formula; case; functional; remark; tr(ε∞)/3
polar orthorhombic (Pca21) Hf0.5Zr0.5O2 with Gd on 12.5% of the cation sites and compensating vacancies on 3.12% of the O sites; stress-free, one quasi-random Hf14Zr14Gd4O62 cell; DFT (r2SCAN); not checked against measurements; 4.73